Q: What does RPBE//rev-vdW-DF2 give for the reaction MoCl4* + Zn* → MoCl3* + ZnCl* on the Mo(110) surface (remark: this method puts whole depositions too far uphill)?
A: The reaction energy for separately adsorbed reactants and products is 0.55 eV.

Q: What does rev-vdW-DF2//r²SCAN+rVV10 give for the reaction AlMe3 → C3H8Al* + H* (by C-H scission; AlMe3 = trimethylaluminium) at a full inhibitor layer of acetic acid (bound by AcOH → C2H3O2* + ½ H2; 7.6 per nm²), less one molecule per cell, on clean (0001) facet of Ru (simulation cell cross-section 1.57 nm²) (remark: not checked against measurements; the inhibitors move aside, over an unknown barrier)?
A: The E(adsorbed products) − E(separated reactants) is -0.78 eV.

Q: What does r²SCAN+rVV10//rev-vdW-DF2 give for the reaction SiCl3CH3* → SiCl2CH3* + Cl* on Si-terminated HfSi(210) (axes b < c < a) (remark: not checked against measurements)?
A: The reaction energy for separately adsorbed reactants and products is -1.79 eV.

Q: What does optB88-vdW//rev-vdW-DF2 give for the reaction Sc(CH3NC(CH3)NCH2)* → Sc* + CH3NC(CH3)NCH2* on Al/Sc-terminated Al3Sc(111) precovered with 12.1 N per nm² (cell cross-section 1.16 nm^2) (remark: this method puts whole depositions too far uphill; the surface itself rearranges; the layer rearranges into a lower form than its reference; the layer rearranges into a higher form than its reference, and a lower one may exist; the layer has a lower arrangement that the search missed; may include a further rebuilding of the surface)?
A: The reaction energy for separately adsorbed reactants and products is -0.18 eV.

Q: What does rev-vdW-DF2 give for the reaction CH3I* → CH3* + I* on Si-terminated NbSi2(10-12) (remark: not checked against measurements)?
A: The reaction energy for separately adsorbed reactants and products is -1.75 eV.

Q: What does rev-vdW-DF2 give for the reaction H2* → 2 H* on Al-terminated θ-CuAl2(001) precovered with 8.2 CH3 per nm² (cell cross-section 1.46 nm^2) (remark: not checked against measurements)?
A: The reaction energy for separately adsorbed reactants and products is -0.29 eV.

Task: estimate the rev-vdW-DF2 result for the reaction Ti(CH3CH(CH3)O)3(NH2)* → Ti(CH3CH(CH3)O)3* + NH2* on N/Ti-terminated TiN(100) (remark: this method puts whole depositions too far uphill).
Answer: reaction energy for separately adsorbed reactants and products 1.58 eV

Task: estimate the optB88-vdW//rev-vdW-DF2 result for the reaction Al(N(CH3)2)2F* → Al(N(CH3)2)2* + F* on Al-terminated RuAl(100) (remark: this method puts whole depositions too far uphill).
Answer: reaction energy for separately adsorbed reactants and products 0.89 eV

Task: estimate the RPBE//r²SCAN+rVV10 result for the ligand transfer O* + SiF4 → O-SiF3* + F*, which hands F to a top In atom (originally bonded to 5 O) on bare (111) facet of bixbyite-structured In2O3 (1.78 nm^2 surface supercell) (remark: not checked against measurements; the ligand ends on another atom).
Answer: product energy with respect to the separated reactants -0.70 eV

Q: What does optB88-vdW//rev-vdW-DF2 give for the reaction of Al(CH3CH(CH2)CH3)2* with TiBr4* to form Al(CH3CH(CH2)CH3)2Br* and TiBr3* on Al-terminated Al3Ti(110) (remark: this method puts whole depositions too far uphill; the program warned about an electronic state)?
A: The reaction energy for separately adsorbed reactants and products is 0.27 eV.

Task: estimate the r²SCAN+rVV10 result for the reaction Ru(dmbd)(CO)3 → Ru(dmbd)(CO)2* + CO* (Ru(dmbd)(CO)3 = tricarbonyl(2,3-dimethylbutadiene)ruthenium) at a full inhibitor layer of acetylacetone (enol) (bound by Hacac → C5H7O2* + ½ H2; 2.7 per nm²), less one molecule per cell, on clean (111) facet of Cu (simulation cell cross-section 1.48 nm²) (remark: not checked against measurements; the inhibitors move aside, over an unknown barrier).
Answer: E(adsorbed products) − E(separated reactants) -1.44 eV

Task: estimate the optB88-vdW//rev-vdW-DF2 result for the reaction CHCHC* → CCHC* + H* on Si/Ti-terminated C54-TiSi2(131) (axes a < b < c) (remark: not checked against measurements).
Answer: reaction energy for separately adsorbed reactants and products 0.27 eV

Task: estimate the optB88-vdW//rev-vdW-DF2 result for the loss of one H atom from adsorbed CCCHO to the Rh(211) surface, leaving CCCO* and H* (remark: not checked against measurements).
Answer: reaction energy for separately adsorbed reactants and products -0.38 eV

Q: What does HSE06-D3(BJ)//r²SCAN+rVV10 give for the reaction Si2H6(g) → Si2H5* + H* (dissociative adsorption) at neighbouring atoms of two dimers in one row (bare Ge and bare Ge) on clean silicon (001) surface with a 2×1 reconstruction (periodic surface cell, 2.36 nm²) (remark: not checked against measurements; a state with two lone dangling bonds may have a lower, spin-polarized form)?
A: The E_rxn (product vs. separated reactants) is -1.90 eV.

Q: What does rev-vdW-DF2 on r²SCAN+rVV10 geometries give for the reaction Si-N + HF → Si-F + H-N of one molecule with one Si-N bond in a-SiOCN containing 11 at.% H (Si40O40N18C10H14 cell) (one representative 1.72 Å bond, attacked Si coordinated by 2 O and 2 N, leaving N by 3 Si at 118° and 118° to that bond) (remark: the same calculation in r2SCAN+rVV10 missed its lab check on reaction energies; the glass is a bond-switching model; the attacked bond doesn't fully break)?
A: The ΔE_rxn (vs. free molecule + empty glass, negative = favourable) is 0.73 eV.

Task: estimate the rev-vdW-DF2 result for CH3NH* → CH3* + NH* on TiSi(210) (Si-term., b < c < a) (remark: not checked against measurements).
Answer: reaction energy for separately adsorbed reactants and products -0.69 eV

Q: What does r²SCAN on r²SCAN+rVV10 geometries give for the reaction Si-O + HF → Si-F + H-O of one molecule with one Si-O bond in glassy Al2SiO5 (site selected as typical, Si–O distance 1.63 Å, first shell of 4 O for the attacked Si and 2 Si for the leaving O, Si–O–Si = 170°) (remark: the same calculation in r2SCAN+rVV10 missed its lab check on reaction energies; a learned potential made the glass; other bonds change too; the search is unsure in glasses with a metal)?
A: The ΔE_rxn (vs. free molecule + empty glass, negative = favourable) is 0.07 eV.

Q: What does optB88-vdW//r²SCAN+rVV10 give for the reaction O-H* + MoO2Br2 → O-MoOBr2(OH)* on amorphous HfO2 with 6.7 OH per nm² (1.19 nm² cell) (remark: not checked against measurements; one patch of a glass that a learned potential made)?
A: The E(adsorbed products) − E(separated reactants) is -1.45 eV.

Q: What does rev-vdW-DF2 give for the elementary step SiF2I* → SiFI* + F* at the Ni/Si-terminated (111) surface of NiSi (remark: not checked against measurements; the surface itself rearranges; an adsorbate has partly split)?
A: The reaction energy for separately adsorbed reactants and products is -0.44 eV.

Q: What does ωB97M-V//r²SCAN+rVV10 give for the reaction O-H* + HfCpCl3 → O-Hf(C5H5)Cl2* + HCl (HfCpCl3 = trichloro(cyclopentadienyl)hafnium) on amorphous TiO2 surface bearing 4.1 OH groups per nm² (simulation cell cross-section 1.46 nm²) (remark: not checked against measurements; one patch of a glass that a learned potential made)?
A: The E(adsorbed products) − E(separated reactants) is -1.41 eV, the E(separated products) − E(separated reactants) is -0.85 eV and the energy required to desorb the gaseous product is 0.56 eV.

Task: estimate the optB88-vdW//rev-vdW-DF2 result for SiCl2CH2CHCH2_ads → SiClCH2CHCH2_ads + Cl_ads on silicon-terminated CoSi2(111) (remark: not checked against measurements).
Answer: reaction energy for separately adsorbed reactants and products 0.19 eV

Q: What does r²SCAN+rVV10//rev-vdW-DF2 give for the conversion of surface-bound IrCl(CO)3 and BH2 into surface-bound Ir(CO)3 and BH2Cl on Ir(111) (remark: this method puts whole depositions too far uphill)?
A: The reaction energy for separately adsorbed reactants and products is 0.24 eV.

Q: What does HSE06-D3(BJ)//r²SCAN+rVV10 give for the reaction Ru(PhEt)(Et-chd·H)* + H2 → RuH(PhEt)(Et-chd·H)* + H* (with that H on an atom that held the fragment) on amorphous SiO2 surface with OH groups at a density of 4.1 nm⁻², following the adsorption step Ru(PhEt)(Et-chd) + O-H* → O-Ru(PhEt)(Et-chd·H)* (simulation cell cross-section 1.45 nm²) (remark: not checked against measurements; a product has no bond to the surface, and might desorb; one patch of a glass that a learned potential made; other bonds change too; the precursor's own reaction is doubtful; the slab has a lower form)?
A: The E(adsorbed products) − E(separated reactants) is -0.52 eV.

Q: What does rev-vdW-DF2//r²SCAN+rVV10 give for the reaction [CH3O3S]* + HfCp(NMe2)3 → NMe2* + [CH3O3S]Hf(C5H5)(NMe2)2 (HfCp(NMe2)3 = (cyclopentadienyl)tris(dimethylamido)hafnium) at a full inhibitor layer of methanesulfonic acid (bound by MeSO3H + NH2* → CH3SO3* + NH3; 3.4 per nm²), less one molecule per cell, on a-Si3N4 with 4.3 NH2/nm² and 4.3 NH/nm² (simulation cell cross-section 1.16 nm²) (remark: not checked against measurements; its edge-sharing tetrahedra may be unusually reactive; one patch of a glass that a learned potential made; the slab has a lower form)?
A: The E(adsorbed products) − E(separated reactants) is -0.89 eV and the E(separated products) − E(separated reactants) is -0.39 eV.